DFT results

EuB6 (space group Pm-3m) was studied in r2SCAN, where its spin moment of Eu equals 6.73 μB.
EuCd<sub>2</sub>P<sub>2</sub> (europium cadmium phosphide) (space group No. 164) was studied in r2SCANh, where its spin moment of Eu equals 6.89 μB.
Within LDA, Eu<sub>3</sub>Fe<sub>5</sub>O<sub>12</sub> garnet is found to have a spin moment of Eu of 6.15 μB and a spin moment of Fe of 2.83 μB.
Within rev-vdW-DF2, EuSe2 (space group I4/mcm) is found to have a spin moment of Eu of 6.69 μB.
K2EuGeSe5 (space group P21/c) was studied in r2SCANh, where its spin moment of Eu equals 6.91 μB.
EuIn<sub>2</sub>As<sub>2</sub> (europium indium arsenide) (space group No. 194) was studied in HSE06, where its spin moment of Eu equals 6.93 μB.
Within HSE06+D3, skutterudite EuOs<sub>4</sub>Sb<sub>12</sub> is found to have a spin moment of Eu of 6.96 μB and a spin moment of Os of 0.00 μB.
Within r2SCANh, EuCdGeS4 (space group Ama2) is found to have a spin moment of Eu of 6.90 μB.